First-principles data

HSE06 on r²SCAN+rVV10 geometries gives a freestanding (001)-oriented Hf0.5Zr0.5O2 thin film 6 cation layers thick, cut from the ferroelectric orthorhombic Pca2_1 phase (polarization along c, alternating Hf and Zr planes, 1 F⁻ adsorbed on the positive surface and as many O replaced by F on the negative surface per 26 Å² cell) (remark: not checked against measurements) a surface formation energy (mean of both faces, relative to the crystal and free HF and H2O at 0 K) of 1.00 J m-2, an E − E_ref (ref.: bulk monoclinic P21/c with isolated HF and H2O at 0 K) of 341.5 meV per cation, a parent-crystal ΔE vs. bulk monoclinic (P21/c) of 67.1 meV per cation and a difference in vacuum energy level, positively poled face minus negatively poled face of -0.89 eV.
one-shot HSE06 on r²SCAN+rVV10 orbitals and geometries predicts that a freestanding (110)-oriented ZrO2 thin film 8 cation layers thick, cut from the ferroelectric orthorhombic Pca2_1 phase (polar axis ∥ c, surface O-to-F exchange (2 F per O) at a coverage of 1 exchanged O per 37 Å² on each face) (remark: not checked against measurements) has a surface formation energy (mean of both faces, relative to the crystal and free HF and H2O at 0 K) of 0.23 J m-2, an E − E_ref (ref.: bulk monoclinic P21/c with isolated HF and H2O at 0 K) of 127.5 meV per cation, a parent-crystal ΔE vs. bulk monoclinic (P21/c) of 62.4 meV per cation, a surface reaction energy for HF on the bare film, per O swapped for 2 F with H2O eliminated (negative if downhill) of -3.032 eV and an ionisation energy minus that of the adsorbate-free film (taken from the bulk valence band edge, mean of both sides) of 2.11 eV.
PBEsol on r²SCAN+rVV10 geometries predicts that a freestanding (111)-oriented film of cubic HfO2 (P-43m, 4 cation layers thick) (symmetry-restricted, without adsorbates) (remark: not checked against measurements; keeps its phase only while its symmetry is held) has a surface formation energy (mean of both faces) of 1.18 J m-2, an excess energy over the monoclinic bulk crystal (space group P21/c) of 562.9 meV per cation and a magnitude of the vacuum-level offset between the two faces of 0.05 eV.